{"formula": "Al2GaS3", "sg": "C2/m", "xc": "HSE06+D3", "average nearest-neighbor distance at the 3-coordinate S site [Å]": 2.324}